F$_{18}$Li$_{6}$Mn$_{2}$V (space group P321, No. 150) by PBE+U => formation energy per atom -2.98 eV per atom
Ag$_{6}$Fe$_{2}$Na$_{8}$O$_{9}$ (space group P-3, No. 147) by PBE+U => formation energy per atom -1.04 eV per atom